Computed values

Formula, System, Method, Remark, Net s spin on the atom (in its PAW sphere) [electrons], Net p spin on the atom (in its PAW sphere) [electrons], Net d spin on the atom (in its PAW sphere) [electrons]
InGaZnO4 in the amorphous phase, "Zn atom (neighbours O at 1.94, 2.01 and 2.03 Å; H at 1.77 Å; nearest metal Zn at 3.10 Å; 1.77 Å from the defect) at an O vacancy holding one H (charge 0; as H on metal; the missing O was bonded to 1 Ga and 3 Zn; nearest metals Zn at 1.7 Å, Zn at 1.9 Å, Ga at 2.1 Å, Zn at 2.2 Å and In at 3.4 Å)", r2SCAN, a learned potential made the glass; it may ionize in a larger cell; this form is never the stable one in HSE06, 0.005, 0.009, 0.010